magnesium on the hafnium site near the interface of a-HfO2 on a-InGaZn4O7, 0.7 Å from interface 1 in a-HfO2, coordinated by 5 O | HSE (remark: one site in one model; involves a charge at which the stack's own anions bond to each other; not converged with the cell's size; this method missed its lab check) | effective electron correlation energy, U_eff, of the defect in charge state +1 -0.53 eV | effective electron correlation energy, U_eff, of the defect in charge state -1 -0.37 eV
an N vacancy near the interface of SiO2 on Si3N4 (model 2), 0.4 Å into the amorphous SiO2 from interface 2, at a site bonded to 3 Si | HSE (remark: one site in one model; includes a wider rearrangement of the stack; the defect moves or rebonds away from this site; this method missed its lab check) | effective electron correlation energy, U_eff, of the defect in charge state 0 -0.95 eV
near-interface Si vacancy in Al2O3/Si(001), 4.6 Å into the Si from interface 2, the lower (001) face of Si against Al2O3, at a site bonded to 4 Si | HISS (remark: one site in one model; a nearby site is lower; a lower state of another sort isn't counted; the same calculation in HSE06 missed its lab check) | effective electron correlation energy, U_eff, of the defect in charge state 0 0.63 eV
Ga_Si near the SiO2/Al0.25Ga0.75N heterointerface on the polar faces, depth 2.0 Å in a-SiO2 from interface 2 with the N face (000-1) of Al0.25Ga0.75N, site with 1 N and 3 O neighbours | HSE (remark: one site in one model; not converged with the cell's size; a broken-symmetry spin state; this method missed its lab check) | effective electron correlation energy, U_eff, of the defect in charge state 0 1.23 eV